Computed values

Compound, Symmetry, Method, N(E) within ~0.4 eV of E_F [states/eV per atom]
orthorhombic In₅AlN₃Sb₃, Amm2, HSE, 0.250